Relaxed structures from a DFT study of a regular O atom near the interface of SiO2 on 4H-SiC(1-100)

They can include metastable forms and reference structures, such as a clean host or a free molecule. Learned potentials proposed many of the starting structures, and made any amorphous part.

A reaction's end (C80H5O69Si112, charge +1), relaxed in r2SCAN:
266
Lattice="12.3112 0 0 0 10.0772 0 -0.1149 0.7693 25.09" pbc="T T T"
Si 7.622 5.165 0.187
Si 4.534 5.282 0.168
C 7.766 7.073 0.235
C 1.503 7.186 0.234
C 4.617 7.197 0.151
H 9.097 9.078 0.177
H 3.044 10.032 0.162
Si 1.495 5.295 0.31
Si 10.77 5.14 0.351
C 10.762 7.037 0.391
Si 6.094 2.705 1.137
Si 3.038 2.789 1.117
C 6.081 4.585 1.056
C 9.163 4.574 1.15
Si 3.067 7.766 1.129
Si 6.159 7.772 1.066
C 6.169 9.66 1.129
C 9.191 9.677 1.116
Si 0.006 2.661 1.156
C 0.002 4.541 1.177
C 3.045 4.682 1.184
Si -0.003 7.759 1.189
C 3.053 9.635 1.187
C 12.255 9.641 1.163
Si 9.195 2.742 1.25
Si 9.228 7.601 1.282
Si 1.518 0.201 2.038
Si 4.594 0.211 2.017
C 1.54 2.092 2.03
C 4.56 2.107 2.003
Si 7.634 0.197 2.069
Si 10.772 0.185 2.067
C 7.647 2.088 2.052
C 10.747 2.076 2.055
Si 6.114 5.221 2.883
Si 3.054 5.254 2.95
C -0.014 7.106 2.945
C 3.062 7.143 2.916
C 6.154 7.122 2.859
Si 9.189 5.197 2.951
Si 12.296 5.203 2.955
C 9.216 7.096 3.013
Si 1.524 2.711 3.82
Si 4.576 2.715 3.802
Si 7.657 2.705 3.834
Si 10.752 2.7 3.838
C 1.521 4.6 3.842
C 4.592 4.605 3.807
C 7.646 4.592 3.807
C 10.741 4.587 3.82
Si 1.527 7.75 3.831
Si 7.655 7.74 3.834
Si 4.605 7.756 3.791
C 1.507 9.639 3.812
C 4.604 9.645 3.794
C 7.68 9.629 3.819
C 10.736 9.623 3.822
Si 10.773 7.735 3.859
Si -0.022 0.189 4.717
Si 3.055 0.189 4.7
Si 6.128 0.192 4.705
Si 9.21 0.187 4.726
C -0.022 2.083 4.706
C 3.051 2.084 4.699
C 6.119 2.083 4.687
C 9.207 2.082 4.712
Si 1.513 5.23 5.623
Si 4.592 5.231 5.591
Si 7.661 5.228 5.598
Si 10.746 5.226 5.609
C 1.518 7.125 5.608
C 4.602 7.128 5.573
C 7.669 7.122 5.597
C 10.756 7.119 5.617
Si -0.03 2.71 6.49
Si 3.047 2.709 6.478
Si 6.128 2.707 6.466
Si 9.213 2.709 6.497
C 3.057 4.599 6.497
C 6.123 4.595 6.468
C 9.209 4.599 6.483
C 12.275 4.599 6.5
Si -0.022 7.745 6.513
Si 3.063 7.745 6.489
Si 6.134 7.749 6.484
Si 9.212 7.747 6.499
C -0.029 9.634 6.488
C 3.052 9.634 6.475
C 6.138 9.636 6.473
C 9.217 9.635 6.492
C 4.593 2.081 7.328
C 1.501 2.083 7.358
C 7.668 2.083 7.353
C 10.754 2.092 7.395
Si 1.51 10.266 7.377
Si 4.593 10.264 7.357
Si 7.676 10.267 7.373
Si 10.754 10.27 7.397
Si 6.124 5.228 8.243
C 6.146 7.12 8.247
Si 3.057 5.226 8.29
Si 9.212 5.232 8.272
Si 12.266 5.229 8.291
C -0.033 7.123 8.291
C 3.065 7.121 8.272
C 9.214 7.125 8.269
Si 1.49 2.701 9.136
Si 4.596 2.708 9.088
Si 7.667 2.711 9.13
C 7.659 4.599 9.101
C 4.6 9.62 9.121
C 7.684 9.637 9.143
Si 10.755 2.717 9.194
C 1.493 4.592 9.154
C 4.611 4.597 9.171
C 10.731 4.609 9.214
Si 1.518 7.747 9.162
Si 4.624 7.736 9.15
Si 7.678 7.752 9.158
Si 10.734 7.753 9.191
C 1.504 9.633 9.154
C 10.759 9.642 9.174
C 3.055 2.051 9.917
C 6.113 2.074 9.963
C 9.199 2.083 10.025
Si 3.063 10.231 10.013
Si 6.132 10.267 10
C -0.012 2.102 10.112
Si -0.021 10.275 10.089
Si 9.219 10.277 10.052
Si 1.486 5.239 10.927
Si 7.649 5.239 10.854
C 1.521 7.13 10.937
C 4.666 7.117 10.933
C 7.683 7.137 10.94
Si 4.65 5.223 10.991
Si 10.722 5.262 11.028
C 10.715 7.155 10.997
Si 3.039 2.702 11.62
Si 6.069 2.68 11.722
Si 9.212 2.689 11.803
C 3.036 4.591 11.751
C 9.124 4.566 11.781
Si 3.113 7.701 11.783
Si -0.027 7.768 11.817
Si 6.176 7.804 11.837
C 3.076 9.572 11.796
C 6.141 9.678 11.765
C 9.223 9.697 11.841
Si -0.013 2.758 11.937
C 6.209 4.553 11.863
C -0.043 4.654 11.934
Si 9.178 7.82 11.883
C -0.018 9.63 11.884
C 4.518 2.092 12.596
C 7.606 2.119 12.637
C 1.614 2.051 12.655
C 10.737 2.091 12.722
Si 1.57 10.224 12.694
Si 4.594 10.278 12.658
Si 7.65 10.331 12.68
Si 10.763 10.295 12.798
O 8.7 4.947 13.152
O 3.284 6.929 13.237
O 12.242 7.11 13.318
Si 7.157 4.451 13.533
Si 2.992 5.337 13.462
O 6.383 7.494 13.464
O 8.974 7.564 13.514
Si 0.081 5.512 13.624
H 10.667 2.482 13.748
O 7.309 2.837 13.89
O 2.125 2.524 13.955
Si 3.769 2.774 14.134
H 4.628 9.817 14.061
O 1.563 5.249 14.203
O 1.723 9.712 14.223
O 7.609 9.72 14.194
O 4.008 4.403 14.332
Si 7.654 8.09 14.343
O 10.82 9.827 14.368
O 11.375 5.096 14.804
O 6.652 5.127 14.875
O 4.205 2.073 15.496
O 2.789 7.739 15.749
Si 1.756 8.997 15.67
O 7.644 7.811 15.937
Si 11.183 9.411 15.898
O 0.231 8.519 15.967
Si 11.329 4.691 16.37
Si 6.108 5.162 16.395
O 11.011 3.104 16.458
O 5.074 6.41 16.466
O 9.949 8.677 16.609
O 11.51 0.619 16.806
Si 3.983 7.526 16.839
O 2.276 10.1 16.754
Si 4.197 2.837 16.924
O 5.486 3.783 16.969
O 2.952 3.859 17.086
O 0.447 4.938 17.133
O 10.122 5.465 17.098
O 4.619 9.025 17.108
Si 8.499 8.355 17.243
O 7.417 5.269 17.29
Si 11.69 2.041 17.47
O 0.927 2.431 17.724
Si 3.581 10.152 17.727
Si 1.53 3.934 17.828
O 4.167 1.574 17.945
Si 8.798 5.544 18.024
O 7.768 9.646 17.962
O 3.247 7.1 18.227
O 8.669 7.153 18.357
O 11.018 2.15 18.933
O 8.902 4.381 19.175
O 3.174 9.596 19.199
O 1.808 4.348 19.367
Si 8.01 10.215 19.493
Si 3.32 8.018 19.561
O 9.581 9.793 19.629
O 7.89 1.798 19.79
O 4.8 7.778 20.167
Si 8.569 3.255 20.322
O 11.669 8.151 20.368
Si 11.284 2.164 20.528
O 2.071 7.611 20.482
O 7.006 9.328 20.474
Si 10.667 9.386 20.745
Si 1.206 4.341 20.862
O 11.543 0.645 21.045
O 0.204 3.081 21.017
O 9.906 2.781 21.121
O 0.38 5.732 21.072
Si 0.598 7.339 21.073
Si 6.108 8.073 21.056
O 6.948 6.686 21.227
O 7.807 4.188 21.462
O 2.441 4.147 21.935
O 9.675 9.029 21.976
Si 7.804 5.664 22.159
O 9.231 6.468 22.393
O 5.519 8.329 22.542
O 0.605 7.89 22.587
Si 9.372 7.937 23.087
O 2.944 8.961 23.11
Si 2.748 4.509 23.478
Si 1.412 8.788 23.634
Si 4.485 8.925 23.602
O 7.306 5.492 23.714
O 0.773 10.308 23.661
O 4.98 10.499 23.708
O 7.659 1.01 23.822
O 4.099 5.422 23.75
O 10.504 0.968 23.862
O 1.463 5.421 23.904
H 10.693 5.512 24.026
O 8.019 8.327 23.968
O 10.636 8.191 24.087
Si 6.157 1.147 24.532
Si 12.018 1.063 24.543
Si 9.085 1.432 24.451
O 2.868 3.264 24.562
O 5.95 2.75 24.74
O -0.066 2.676 24.759
O 9.095 2.996 24.775

A reaction's end (C80H5O69Si112, charge +1), relaxed in r2SCAN:
266
Lattice="12.3112 0 0 0 10.0772 0 -0.1149 0.7693 25.09" pbc="T T T"
C 4.619 7.192 0.142
Si 7.623 5.174 0.173
Si 4.541 5.277 0.162
C 7.771 7.079 0.195
C 1.527 7.15 0.221
H 3.07 10.034 0.164
Si 10.753 5.129 0.334
Si 1.503 5.26 0.305
C 10.748 7.028 0.35
C 6.083 4.583 1.05
Si 6.171 7.774 1.049
Si 6.099 2.701 1.135
Si 3.05 2.786 1.116
C 9.155 4.552 1.121
Si 0.01 7.648 1.139
Si 3.083 7.755 1.126
Si -0.002 2.653 1.173
Si 9.17 2.719 1.214
C -0.004 4.532 1.172
C 3.051 4.672 1.183
Si 9.221 7.751 1.195
C 3.073 9.628 1.184
C 12.282 9.599 1.238
C 6.172 9.658 1.151
C 9.18 9.658 1.168
Si 4.613 0.207 2.026
C 1.545 2.095 2.033
C 4.561 2.103 2.007
Si 1.586 0.223 2.057
Si 7.647 0.198 2.095
Si 10.591 0.279 2.125
C 7.637 2.093 2.065
C 10.739 2.113 2.075
H 11.96 9.255 2.241
C 6.154 7.123 2.849
Si 6.115 5.223 2.875
Si 9.182 5.217 2.915
Si 3.057 5.251 2.947
C 3.064 7.141 2.912
C 9.21 7.114 2.943
C 12.293 7.101 2.929
Si 12.29 5.194 2.955
Si 1.525 2.717 3.827
Si 4.578 2.716 3.804
Si 7.653 2.715 3.833
C 1.519 4.603 3.841
C 4.593 4.606 3.805
C 7.649 4.601 3.799
C 10.73 4.602 3.817
Si 1.53 7.746 3.825
Si 7.664 7.74 3.814
Si 10.741 7.725 3.838
Si 4.612 7.756 3.787
C 1.508 9.641 3.816
C 4.601 9.646 3.804
C 7.67 9.631 3.845
C 10.732 9.635 3.841
Si 10.742 2.722 3.856
Si 3.059 0.191 4.711
Si 6.125 0.193 4.718
Si 12.288 0.202 4.731
C 3.051 2.086 4.703
C 6.117 2.086 4.693
C 9.202 2.087 4.72
C 12.287 2.094 4.71
Si 9.193 0.191 4.751
Si 1.511 5.232 5.623
Si 4.593 5.233 5.589
Si 7.661 5.233 5.591
Si 10.739 5.233 5.606
C 1.515 7.128 5.603
C 4.602 7.13 5.571
C 7.671 7.125 5.587
C 10.75 7.126 5.605
Si 3.046 2.713 6.482
Si 6.126 2.711 6.468
Si 9.209 2.714 6.504
Si 12.279 2.717 6.496
C 3.056 4.603 6.496
C 6.124 4.598 6.466
C 9.206 4.603 6.484
C 12.271 4.605 6.498
Si -0.027 7.75 6.507
Si 3.063 7.747 6.488
Si 9.207 7.749 6.497
Si 6.136 7.751 6.48
C -0.03 9.638 6.493
C 3.049 9.636 6.481
C 6.133 9.638 6.483
C 9.214 9.637 6.507
C 4.591 2.084 7.332
C 1.499 2.087 7.361
C 7.665 2.087 7.359
C 10.752 2.096 7.399
Si 1.509 10.27 7.383
Si 4.592 10.266 7.365
Si 7.671 10.271 7.383
Si 10.752 10.274 7.405
Si 6.124 5.23 8.242
C 6.146 7.123 8.245
Si 3.056 5.229 8.29
Si 9.209 5.235 8.273
Si 12.264 5.234 8.291
C -0.036 7.127 8.287
C 3.063 7.123 8.27
C 9.213 7.128 8.268
Si 1.488 2.705 9.139
Si 4.595 2.711 9.091
Si 7.664 2.714 9.134
C 7.657 4.601 9.103
Si 4.623 7.738 9.15
C 4.597 9.622 9.127
C 7.681 9.639 9.15
Si 10.753 2.721 9.198
C 1.491 4.595 9.153
C 4.609 4.6 9.171
C 10.729 4.612 9.214
Si 1.515 7.75 9.161
Si 7.676 7.754 9.159
Si 10.732 7.755 9.191
C 1.502 9.636 9.157
C 10.758 9.644 9.178
C 3.053 2.054 9.92
C 6.111 2.076 9.967
C 9.197 2.086 10.028
Si 3.061 10.233 10.018
Si 6.129 10.27 10.006
C -0.014 2.104 10.114
Si -0.022 10.278 10.094
Si 9.217 10.28 10.057
Si 1.485 5.241 10.928
Si 7.647 5.24 10.855
C 1.519 7.132 10.935
C 4.665 7.119 10.933
C 7.682 7.139 10.94
Si 4.649 5.225 10.992
Si 10.72 5.264 11.029
C 10.713 7.157 10.997
Si 3.037 2.705 11.622
Si 6.067 2.681 11.725
Si 9.211 2.691 11.806
C 3.035 4.593 11.751
C 9.122 4.567 11.782
Si 3.111 7.703 11.783
Si -0.029 7.77 11.818
Si 6.174 7.806 11.838
C 3.074 9.574 11.799
C 6.138 9.679 11.77
C 9.221 9.699 11.844
Si -0.014 2.761 11.939
C 6.207 4.555 11.865
C -0.044 4.656 11.934
Si 9.176 7.822 11.883
C -0.019 9.633 11.887
C 4.516 2.093 12.598
C 7.604 2.12 12.64
C 1.612 2.054 12.656
C 10.735 2.092 12.725
Si 1.568 10.226 12.697
Si 4.591 10.28 12.662
Si 7.649 10.331 12.685
Si 10.762 10.296 12.8
O 8.699 4.948 13.154
O 3.283 6.93 13.235
O 12.239 7.11 13.318
Si 7.156 4.453 13.535
Si 2.991 5.339 13.463
O 6.382 7.492 13.464
O 8.973 7.563 13.513
Si 0.08 5.512 13.624
H 10.666 2.483 13.751
O 7.307 2.839 13.892
O 2.122 2.527 13.956
Si 3.767 2.777 14.135
H 4.625 9.82 14.065
O 1.562 5.251 14.203
O 1.72 9.716 14.225
O 7.608 9.717 14.197
O 4.008 4.405 14.331
Si 7.653 8.087 14.344
O 10.82 9.826 14.369
O 11.374 5.088 14.801
O 6.656 5.128 14.879
O 4.203 2.073 15.496
O 2.789 7.739 15.742
Si 1.754 8.996 15.67
O 7.644 7.803 15.936
Si 11.183 9.405 15.897
O 0.231 8.513 15.963
Si 11.323 4.683 16.367
Si 6.105 5.163 16.396
O 11.009 3.095 16.456
O 5.07 6.411 16.459
O 9.95 8.667 16.602
O 11.51 0.611 16.808
Si 3.982 7.527 16.833
O 2.271 10.097 16.756
Si 4.194 2.839 16.924
O 5.484 3.783 16.967
O 2.951 3.863 17.082
O 0.44 4.933 17.131
O 10.112 5.456 17.086
O 4.617 9.028 17.103
Si 8.501 8.347 17.241
O 7.407 5.274 17.3
Si 11.694 2.033 17.467
O 0.933 2.425 17.707
Si 3.579 10.152 17.726
Si 1.527 3.93 17.822
O 4.161 1.575 17.945
Si 8.796 5.538 18.024
O 7.771 9.639 17.956
O 3.244 7.101 18.22
O 8.676 7.149 18.358
O 11.035 2.144 18.935
O 8.905 4.372 19.169
O 3.175 9.594 19.199
O 1.802 4.336 19.363
Si 8.019 10.209 19.486
Si 3.331 8.015 19.555
O 9.596 9.8 19.609
O 7.892 1.789 19.778
O 4.814 7.776 20.147
Si 8.565 3.246 20.316
O 11.695 8.156 20.34
Si 11.283 2.16 20.533
O 2.091 7.602 20.485
O 7.02 9.319 20.468
Si 10.675 9.377 20.727
Si 1.207 4.334 20.859
O 0.203 3.077 21.027
O 9.905 2.781 21.112
O 0.391 5.731 21.069
Si 0.61 7.338 21.058
Si 6.114 8.072 21.051
O 11.541 10.717 21.056
O 6.937 6.679 21.233
O 7.782 4.171 21.442
O 2.447 4.135 21.928
O 9.677 8.982 21.934
Si 7.796 5.643 22.148
O 9.239 6.421 22.353
O 5.502 8.349 22.523
O 0.608 7.901 22.57
Si 9.37 7.893 23.048
O 2.935 8.975 23.111
Si 2.754 4.492 23.471
Si 1.415 8.766 23.636
Si 4.479 8.931 23.599
O 4.096 5.414 23.747
O 7.304 5.475 23.705
O 4.95 10.503 23.738
O 7.63 0.909 23.846
O 0.755 10.273 23.769
O 10.473 0.839 23.908
O 1.459 5.392 23.9
O 8.006 8.262 23.9
H 10.704 5.477 24.017
O 10.651 8.12 24.032
Si 6.155 1.127 24.547
Si 11.943 1.021 24.566
Si 9.041 1.214 24.589
O 2.868 3.253 24.563
O 5.957 2.736 24.745
O -0.1 2.61 24.804
O 9.09 2.831 24.809

A reaction's end (C80H5O69Si112, charge +1), relaxed in HSE06:
266
Lattice="12.3112 0 0 0 10.0772 0 -0.1149 0.7693 25.09" pbc="T T T"
Si 7.621 5.164 0.199
Si 4.53 5.281 0.181
C 7.77 7.072 0.24
C 1.503 7.185 0.25
C 4.619 7.196 0.163
H 9.077 9.066 0.202
H 3.045 10.028 0.177
Si 1.494 5.293 0.327
Si 10.767 5.138 0.371
C 10.763 7.035 0.398
Si 3.036 2.79 1.128
C 6.079 4.583 1.067
Si 3.069 7.762 1.141
Si 6.162 7.768 1.078
C 6.169 9.657 1.146
C 9.188 9.677 1.132
Si 0.004 2.655 1.172
Si 6.093 2.703 1.152
C 0.001 4.537 1.191
C 9.16 4.574 1.165
C 3.044 4.681 1.197
Si -0.004 7.756 1.203
C 3.053 9.631 1.201
C 12.255 9.637 1.182
Si 9.194 2.74 1.268
Si 9.23 7.59 1.295
Si 4.593 0.208 2.03
C 1.54 2.088 2.04
C 4.557 2.104 2.013
Si 1.518 0.198 2.051
Si 7.633 0.195 2.084
Si 10.77 0.181 2.08
C 7.645 2.086 2.065
C 10.746 2.072 2.067
Si 6.113 5.218 2.891
C 3.063 7.139 2.926
C 6.155 7.119 2.868
Si 9.187 5.194 2.963
Si 12.295 5.199 2.966
Si 3.053 5.252 2.961
C 9.216 7.093 3.025
C 12.296 7.102 2.956
Si 1.523 2.708 3.826
Si 4.575 2.712 3.808
Si 7.655 2.703 3.842
Si 10.751 2.697 3.846
C 4.592 4.602 3.814
C 7.644 4.589 3.815
C 10.74 4.584 3.828
Si 1.526 7.746 3.839
Si 7.654 7.738 3.843
Si 4.606 7.753 3.798
C 1.507 9.635 3.821
C 4.603 9.642 3.804
C 7.679 9.626 3.83
C 10.736 9.62 3.832
C 1.52 4.597 3.85
Si 10.773 7.732 3.868
Si -0.023 0.186 4.722
Si 3.054 0.186 4.705
Si 6.128 0.189 4.711
Si 9.209 0.184 4.733
C -0.022 2.08 4.709
C 3.051 2.081 4.703
C 6.117 2.08 4.691
C 9.206 2.079 4.715
Si 1.512 5.227 5.628
Si 4.591 5.228 5.594
Si 7.66 5.225 5.603
Si 10.745 5.223 5.612
C 1.518 7.121 5.613
C 4.602 7.125 5.577
C 7.668 7.119 5.602
C 10.756 7.115 5.623
Si 3.046 2.706 6.477
Si 6.128 2.704 6.465
Si 9.213 2.706 6.498
Si 12.28 2.706 6.489
C 3.057 4.596 6.498
C 6.122 4.592 6.469
C 9.208 4.596 6.484
C 12.274 4.595 6.501
Si -0.022 7.742 6.515
Si 3.063 7.742 6.492
Si 6.133 7.746 6.485
Si 9.212 7.744 6.501
C -0.03 9.63 6.49
C 3.051 9.631 6.476
C 6.137 9.633 6.475
C 9.217 9.632 6.495
C 4.592 2.078 7.324
C 7.668 2.08 7.349
C 1.5 2.079 7.354
C 10.753 2.088 7.392
Si 1.509 10.263 7.375
Si 4.592 10.261 7.355
Si 7.676 10.265 7.371
Si 10.754 10.267 7.396
Si 6.123 5.225 8.24
C 6.146 7.117 8.246
Si 3.056 5.223 8.288
Si 9.211 5.229 8.269
Si 12.264 5.226 8.289
C -0.034 7.119 8.291
C 3.064 7.118 8.271
C 9.214 7.122 8.268
Si 1.489 2.698 9.128
Si 4.596 2.705 9.08
Si 7.666 2.709 9.122
C 1.491 4.588 9.148
C 7.658 4.596 9.094
Si 4.624 7.732 9.146
C 1.503 9.63 9.149
C 4.599 9.616 9.115
C 7.685 9.634 9.137
Si 10.755 2.714 9.187
C 4.61 4.594 9.166
C 10.729 4.606 9.21
Si 1.517 7.743 9.157
Si 7.677 7.749 9.153
Si 10.733 7.749 9.188
C 10.759 9.638 9.17
C 3.054 2.046 9.904
C 6.112 2.071 9.95
C 9.198 2.081 10.014
Si 3.063 10.227 10.005
Si 6.132 10.266 9.988
Si 9.22 10.276 10.043
C -0.013 2.098 10.102
Si -0.021 10.271 10.084
Si 7.649 5.236 10.843
Si 1.482 5.235 10.918
C 1.52 7.126 10.929
C 4.668 7.114 10.926
C 7.682 7.135 10.931
Si 4.65 5.221 10.98
Si 10.717 5.258 11.02
C 10.711 7.152 10.989
Si 3.037 2.7 11.603
Si 6.069 2.677 11.705
C 3.034 4.587 11.735
Si 9.211 2.687 11.788
C 6.209 4.55 11.847
C 9.12 4.566 11.778
Si 3.112 7.696 11.771
Si -0.03 7.762 11.807
Si 6.178 7.807 11.827
C 3.077 9.569 11.784
C 6.141 9.68 11.75
C 9.224 9.698 11.829
Si -0.011 2.753 11.921
C -0.045 4.649 11.923
Si 9.174 7.822 11.87
C -0.017 9.626 11.878
C 1.617 2.051 12.645
C 4.516 2.093 12.578
C 7.605 2.124 12.626
Si 4.594 10.281 12.64
C 10.737 2.089 12.705
Si 1.573 10.223 12.684
Si 7.65 10.335 12.661
Si 10.764 10.295 12.787
O 8.695 4.944 13.129
O 3.283 6.923 13.22
O 12.235 7.101 13.304
Si 2.987 5.334 13.441
Si 7.155 4.447 13.512
O 6.386 7.507 13.452
O 8.97 7.571 13.498
Si 0.08 5.508 13.613
H 10.669 2.479 13.73
O 2.123 2.528 13.923
O 7.315 2.835 13.862
H 4.634 9.828 14.044
Si 3.763 2.779 14.113
O 1.562 5.248 14.181
O 1.736 9.713 14.211
O 7.609 9.73 14.174
O 4 4.403 14.311
Si 7.656 8.105 14.326
O 10.823 9.837 14.36
O 6.638 5.12 14.849
O 11.389 5.093 14.806
O 4.194 2.086 15.478
O 2.791 7.743 15.747
Si 1.765 9.005 15.66
O 7.655 7.836 15.92
Si 11.188 9.424 15.888
O 0.238 8.539 15.955
Si 11.341 4.688 16.37
Si 6.107 5.163 16.371
O 11.023 3.104 16.455
O 5.075 6.411 16.456
O 9.957 8.69 16.603
O 2.291 10.103 16.741
O 11.512 0.627 16.798
Si 3.989 7.528 16.831
Si 4.203 2.839 16.911
O 5.488 3.788 16.95
O 2.958 3.851 17.101
O 0.455 4.931 17.139
O 10.132 5.453 17.099
O 4.628 9.024 17.091
O 7.426 5.272 17.249
Si 8.507 8.363 17.231
Si 11.697 2.042 17.469
O 0.931 2.429 17.726
Si 3.598 10.153 17.709
Si 1.535 3.928 17.837
O 4.192 1.569 17.921
Si 8.796 5.542 18.002
O 7.782 9.647 17.968
O 3.262 7.11 18.224
O 8.671 7.15 18.33
O 11.027 2.149 18.931
O 8.872 4.383 19.157
O 3.195 9.607 19.183
O 1.809 4.339 19.376
Si 8.005 10.218 19.499
Si 3.329 8.032 19.553
O 9.57 9.796 19.658
O 7.881 1.801 19.792
O 4.798 7.785 20.173
Si 8.554 3.266 20.312
O 11.678 8.177 20.388
Si 11.276 2.182 20.526
O 2.072 7.645 20.468
O 6.998 9.333 20.475
Si 10.665 9.4 20.766
Si 1.206 4.351 20.868
O 0.188 3.105 21.02
O 11.526 0.668 21.058
O 9.897 2.805 21.1
O 0.4 5.753 21.063
Si 0.611 7.36 21.075
Si 6.101 8.084 21.064
O 6.939 6.699 21.25
O 7.799 4.202 21.454
O 2.43 4.153 21.952
O 9.687 9.024 21.999
Si 7.796 5.669 22.168
O 9.222 6.47 22.404
O 5.508 8.349 22.544
O 0.629 7.893 22.593
Si 9.374 7.931 23.103
O 2.945 8.982 23.14
Si 2.742 4.512 23.494
Si 4.486 8.935 23.618
O 7.309 5.491 23.725
Si 1.414 8.792 23.651
O 0.763 10.303 23.682
O 4.986 10.503 23.731
O 4.091 5.424 23.767
O 7.663 1.008 23.854
O 10.499 0.962 23.896
O 1.46 5.421 23.924
H 10.682 5.513 24.045
O 8.029 8.32 23.994
O 10.636 8.166 24.106
Si 9.085 1.429 24.488
Si 6.161 1.148 24.554
Si 12.014 1.06 24.565
O 2.865 3.269 24.575
O -0.069 2.669 24.779
O 5.951 2.748 24.759
O 9.096 2.993 24.797
